Calculated properties

In experiments on Nb2O5 (phase not stated), the formation enthalpy is -2.8155 eV/atom (298 K). GGA-PBE predicts that R-Nb2O5 (C2/m) (remark: doubtful: it includes the strain energy of another functional's geometry) has a formation energy from the elements of -2.64 eV atom⁻¹.

PET-OMAD-S (machine-learned potential) gives Ta4B3 (R3m) a volume per atom of 13.1 A^3/atom.

r²SCAN predicts that TlSe-type GaInSe<sub>2</sub> (I4/mcm) (-0.75% biaxial strain in the (110) plane) has a lattice strain Δd/d<sub>0</sub> of the (110) planes of 0.631 %.

GGA-PBEsol predicts that RuHfSr<sub>2</sub>O<sub>6</sub> (C2/m) (remark: doubtful) has a largest atomic spin magnetic moment of 1.381 Bohr magnetons.

vdW-DF gives TaSi<sub>5</sub>Ge<sub>6</sub> (P-4m2) (at 2 GPa) a volume per atom of 23.3 A^3/atom.

optB88-vdW gives perovskite AlTi<sub>3</sub>N (remark: doubtful: it includes the strain energy of another functional's geometry) a formation energy from the elements of -1.02 eV atom⁻¹.

r²SCAN predicts that SnTi<sub>2</sub>Pb<sub>3</sub>O<sub>9</sub> (Pm) (+2.25% biaxial strain in the (001) plane, other dimensions held) has a calculated minimum direct band gap of 2.537 eV.

MACE-MPA-0 (machine-learned potential) gives Co<sub>5</sub>IrNb<sub>2</sub> (Amm2) a min. optical phonon freq. at Γ (imag. as negative) of 101.9 cm⁻¹.

HSEsol gives Ti<sub>4</sub>O<sub>7</sub>Te (Pmm2) a calculated minimum direct band gap of 0.852 eV.

GGA-PBEsol gives CdSiN2 (R3m) a volume per atom of 12.1 A^3/atom.

Vashishta (force field) predicts that 27R-silicon carbide (-0.5% biaxial strain in the (0001) plane) has an E<sub>strain</sub> of 0.733 meV per atom and a ⟨σ<sub>∥</sub>⟩ (tension positive) of -2.319 GPa.

GGA-PBEsol predicts that AlTaO4 (C2/m) has a minimum pair distance r<sub>min</sub> around Al sites of 1.820 angstrom.

As measured, unstrained NbN (phase not stated) has a band gap of 0 eV (a metal, no gap). GGA-PBE gives WC-type niobium nitride (+1.5% biaxial strain in the (11-20) plane) a calculated energy band gap of 0.00 eV.

MACE-MPA-0+D3(BJ) (machine-learned potential) predicts that In<sub>2</sub>Ca<sub>2</sub>O<sub>5</sub> (Ima2) has a formation energy from the elements of -2.37 eV atom⁻¹.

GGA-PBEsol gives Pd5ZnSe (P4/mmm) a density of states N(E) averaged over approximately E<sub>F</sub> ± 0.2 eV of 0.249 states/eV per atom.

LDA predicts that NiCoFe (Imm2) (+3% uniaxial strain along [010], other dimensions held) has an average band velocity magnitude at E<sub>F</sub> of 2.218 10⁵ m/s, a largest atomic spin magnetic moment of 2.218 Bohr magnetons, an E<sub>strain</sub> of 6.055 meV per atom and a stress along the uniaxial loading direction (positive for tension) of 8.004 GPa.